Simulation summary

| Compound | Symmetry | System | Theory | Remark | Electron effective mass [m_0] |
|---|---|---|---|---|---|
| tetragonal ordered W0.75Mo0.25O3 | No. 107 | -3% equibiaxial strain in (001), other strain components zero | PW91 | doubtful: the gap is so narrow that the bands may be inverted | 0.23 |
| orthorhombic Sr3ZrHfTiO9 | No. 38 | under biaxial strain of -1.5% in the (100) plane | r2SCAN | - | 0.76 |
| cubic HfPtSi | No. 216 | - | PBE | - | 1.03 |
| monoclinic LiAgP2S6 | No. 5 | - | PBE | - | 1.45 |
| monoclinic ordered Sn0.2Si0.8 | No. 8 | under biaxial strain of +1% in the (010) plane | PBE | doubtful: the gap is so narrow that the bands may be inverted | 0.25 |
| trigonal ordered In0.75Ga0.25S | No. 156 | - | PBE+D3(BJ) | - | 0.16 |
| trigonal Cu2InAlO4 | No. 164 | under biaxial strain of -1.6% in the (0001) plane | RPBE | - | 0.51 |
| h-BN | P63/mmc | -1% uniaxial strain along [11-20] | r2SCAN | - | 0.55 |
| tetragonal HgZnSiSe2S2 | No. 81 | - | PBEsol | - | 0.17 |
| perovskite CsCaF3 | - | under biaxial strain of +2% in the (001) plane | PBE | - | 0.46 |
| tetragonal GaAl2As3 | No. 119 | uniaxial strain ε = +1% along [001] | TASK | doubtful | 0.19 |
| LuScTa2O8 | P2 | -2.25% biaxial strain in the (001) plane, other dimensions held | PBE | - | 1.43 |
| triclinic SnGeSeS3 | No. 1 | uniaxial strain ε = -0.5% along [001] | PBE | - | 0.32 |
| Bi2Sb4Te9 | - | two-dimensional crystal, biaxial in-plane strain ε = -2% | rSCAN | - | 0.11 |
| tetragonal LaOCl | No. 129 | - | PW91 | - | 0.92 |
| orthorhombic Y2Sc3Al2N7 | No. 44 | - | PBE | doubtful | 0.31 |
| monoclinic ordered Si0.5Ge2.5N4 | No. 6 | under biaxial strain of -0.75% in the (001) plane | LDA | - | 0.32 |
| monoclinic Zn2AsBr | No. 3 | under biaxial strain of +1.6% in the (001) plane | PBE+D3(BJ) | - | 0.09 |
| SnSiO4 | P21 | +0.5% biaxial strain in the (010) plane | PBE | - | 0.54 |
| monoclinic LuGa3O6 | No. 8 | - | PBE | - | 0.30 |
| monoclinic NaLaScNbO6 | No. 12 | uniaxial strain ε = +2% along [100] | r2SCAN | doubtful | 0.90 |
| monoclinic ordered Ga0.25Al0.75P | No. 9 | - | r2SCAN | doubtful | 0.34 |
| tetragonal PbBr2 | No. 136 | under biaxial strain of -1% in the (001) plane | PBEsol | - | 0.48 |
| trigonal SnGeSSe3 | No. 156 | - | RPBE+D3 | doubtful: the gap is so narrow that the bands may be inverted | 0.39 |
| trigonal ordered Ga0.25Al0.75N | No. 156 | - | PW91 | - | 0.27 |
| trigonal CdMgSSe | No. 156 | under 4 GPa pressure | PBEsol | - | 0.16 |
| orthorhombic GdScO3 | No. 62 | uniaxial strain ε = -0.8% along [010] | r2SCAN | - | 2.13 |
| orthorhombic Cs2AgTaS4 | No. 70 | uniaxial strain ε = -1.5% along [100] | PBEsol | doubtful | 1.06 |
| monoclinic Li2TaNbO6 | No. 5 | [010] axis strained by +1.5%, remaining dimensions unchanged | PBE | doubtful | 3.94 |
| tetragonal ZrO2 | No. 137 | under 2.5 GPa pressure | PBE | - | 0.80 |
| trigonal SnGe2SiO8 | No. 143 | under 5 GPa pressure | PBE | - | 0.52 |
| MgInAlO4 | R3m | +2% uniaxial strain along [1-100], other dimensions held | PBE | - | 0.30 |